Q: What does DFT-HSE06 give for polar orthorhombic (Pca21) Hf0.5Zr0.5O2 with La on 6.25% of the cation sites and compensating vacancies on 1.56% of the O sites (stress-free, one quasi-random Hf15Zr15La2O63 cell)?
A: The direction-averaged clamped-strain static permittivity is 23.8, the ε$_{aa}$(0) at fixed strain, a being the long axis is 20.9, the b-axis static k value at fixed strain is 24.9 and the clamped static relative permittivity along the polar axis c is 25.7.

Q: What does PBEsol (partly with r2SCAN force constants) + T-matrix and Boltzmann transport give for the point defect Mn$_{Si}$ in 4H-SiC (4H polytype, quasi-cubic Si site, q = +1, spin moment 2 μ$_B$, defect density 1e20 cm⁻³, without phonon-carrier scattering, isotropic average) (remark: the same calculation in r2SCAN missed its lab check on dopants that give free carriers; the defect's scattering is probably a little low; leaves out scattering by the defect's spin or reorientation; from a small supercell, whose images affect the defect strongly)?
A: The phonon thermal conductivity degradation (T = 300 K) is 47 % and the Δ(1/κ) at 300 K is 2.1 m K/kW.

Q: What does transition-state theory on ωB97M-V//r2SCAN+rVV10 give for the reaction O-H* + Mo(NtBu)2(NMe2)2 → O-Mo(NtBu)2(NMe2)* + HNMe2 (Mo(NtBu)2(NMe2)2 = bis(tert-butylimido)bis(dimethylamido)molybdenum) at a full inhibitor layer of trimethoxy(propyl)silane (bound by Si(nPr)(OMe)3 + H* → SiC5H13O2* + CH4O; 2.8 per nm²), less one molecule per cell, on amorphous SiO2 with 4.1 OH per nm² (1.45 nm² cell, gas at 10 Pa) (remark: not checked against measurements; one patch of a glass that a learned potential made; the slab has a lower form; with estimated vibrations)?
A: The log₁₀ of the net reaction rate per surface site (s⁻¹) at 150 °C, side reactions ignored is -2.6, the log₁₀ of the net reaction rate per surface site (s⁻¹) at 250 °C, side reactions ignored is -3.2 and the log₁₀ of the net reaction rate per surface site (s⁻¹) at 350 °C, side reactions ignored is -3.6.

Q: What does HSE06 on r2SCAN geometries give for an O atom (bonded to 1 In, 1 Ga and 1 Zn; 2.94 Å from the defect) at an O vacancy (charge +2; the missing O was bonded to 1 In and 2 Ga; nearest metals Ga at 1.9 Å, Ga at 2.0 Å, In at 2.6 Å, In at 3.0 Å and Zn at 3.5 Å) in low-density amorphous InGaZnO$_4$ (5.24 g/cm³) (remark: such values missed their lab check; a learned potential made the glass)?
A: The nuclear quadrupole coupling constant C_Q of ¹⁷O is 6.35 MHz.